Calculated properties

formula	symmetry	method	volume [A^3/atom]
Ti4AgAl5	P4/mmm	DFT (PBEsol)	15.8